Computed values

We ran r2SCAN on V2FePd8 (C2/m) and found that its formation energy from the elements is -0.2 eV/atom.

When tetragonal Hf4PtAl (I422) is calculated with r2SCAN, the formation energy from the elements is -0.5 eV/atom.

We ran r2SCAN on tetragonal Ti2Pt2AlSb (I-42d) and found that its formation energy from the elements is -1.0 eV/atom.

When Fr2Cu3ZrF12 (R-3m) is calculated with r2SCAN, the formation energy from the elements is -2.8 eV/atom.